Compound  Space group  Method  Result
At1 N1 Th1  P4/nmm  HSEsol  computed widest gap near the Fermi level 3.504 eV; computed gap between filled and empty levels 3.504 eV
Be1 Ca2 N2  I4/mmm  r²SCAN  lattice constant a 3.553 Å; lattice constant c 11.52 Å; density 2.678 g/cm³; mean distance to the nearest neighbour 1.892 Å; shortest distance between two atoms 1.531 Å
Mo4BSi  P4/mcc  GGA-PBEsol  density of states within about 0.4 eV of the Fermi level 0.706 states/eV per atom
Br2 O4 Sn3 Te1  Amm2  GGA-PBEsol  hole mass (harmonic mean over directions) 0.628 m_e; shear modulus (Hill average) 26.27 GPa; Young's modulus (Hill average) 66.69 GPa; highest zone-centre vibration of the computed cell 547.4 cm⁻¹; Poisson's ratio (Hill average) 0.269; longitudinal speed of sound in a polycrystal 3.652 km/s